Calculated properties

Compound & Symmetry & System & Method & Remark & Result \\
\hline
ordered TiIrSi$_{0.5}$Ge$_{0.5}$ & P$\bar{6}$m2 & - & DFT-LDA & - & DOS near E$_{F}$ (about ±0.4 eV) 0.648 states/eV per atom \\
Sc$_{3}$Bi$_{2}$Te & P$\bar{3}$m1 & - & HSE06 hybrid DFT & - & DOS near E$_{F}$ (about ±0.4 eV) 0.355 states/eV per atom \\
Ir$_{2}$Ni$_{3}$ & I4/mmm & - & MGGAC & - & DOS near E$_{F}$ (about ±0.4 eV) 1.350 states/eV per atom \\
CdAlPd$_{2}$ & Fm$\bar{3}$m & - & rSCAN & - & DOS near E$_{F}$ (about ±0.4 eV) 0.352 states/eV per atom \\
HfNbPt$_{2}$Si$_{2}$ & Pmn2$_{1}$ & - & GGA-PBEsol & - & DOS near E$_{F}$ (about ±0.4 eV) 0.454 states/eV per atom \\
V$_{10}$PtRh & Pmmm & superlattice period 1 + 1 & r2SCAN meta-GGA & - & DOS near E$_{F}$ (about ±0.4 eV) 0.798 states/eV per atom \\
ZrTiTaVN2 & Pmm2 & 1 + 1 superlattice & LAK & - & DOS near E$_{F}$ (about ±0.4 eV) 0.463 states/eV per atom \\
Ti$_{2}$Al$_{3}$Pt$_{3}$ & R$\bar{3}$m & superlattice period 2 + 2 & OFR2 & doubtful: the average over energy may be far from the value at the Fermi level itself, and can even change the other way & DOS near E$_{F}$ (about ±0.4 eV) 0.625 states/eV per atom \\
ordered Al$_{0.5}$Ga$_{0.5}$Te & P4/mmm & superlattice period 3 + 3 & MN15-L & - & DOS near E$_{F}$ (about ±0.4 eV) 0.413 states/eV per atom \\
Y4CdPdAg2 & P4/nmm & 2 + 2 superlattice & r2SCAN meta-GGA & - & DOS near E$_{F}$ (about ±0.4 eV) 0.655 states/eV per atom \\
Cu2SiGeAs2S2 & R3m & 2 + 2 superlattice & DFT-LDA & - & DOS near E$_{F}$ (about ±0.4 eV) 0.083 states/eV per atom \\
Pd$_{2}$Te & P6$_{3}$/mmc & - & HSE06 hybrid DFT & - & DOS near E$_{F}$ (about ±0.4 eV) 0.451 states/eV per atom \\
ordered AlAs$_{0.5}$P$_{0.5}$ & P$\bar{6}$m2 & superlattice period 3 + 3 & r2SCAN meta-GGA & - & DOS near E$_{F}$ (about ±0.4 eV) 0.157 states/eV per atom; shear modulus (VRH average) 44.29 GPa; polycrystalline Young's modulus (Hill) 116.2 GPa; Poisson's ratio ν$_{H}$ in the Hill approximation 0.311; polycrystalline longitudinal sound velocity 6.436 km/s; transverse elastic wave velocity in the polycrystal 3.369 km/s \\
V$_{3}$Cr$_{3}$Au$_{2}$ & R32 & superlattice period 1 + 1 & OFR2 & doubtful & DOS near E$_{F}$ (about ±0.4 eV) 0.921 states/eV per atom; spin polarization P close to the Fermi level -24.77 %; largest local spin magnetic moment μ$_{spin}$ 1.790 Bohr magnetons \\
Mo2SiGe3 & Amm2 & - & DFT-LDA & - & DOS near E$_{F}$ (about ±0.4 eV) 0.226 states/eV per atom \\
ZrAuGa & P6$_{3}$/mmc & - & DFT-LDA & - & DOS near E$_{F}$ (about ±0.4 eV) 0.628 states/eV per atom \\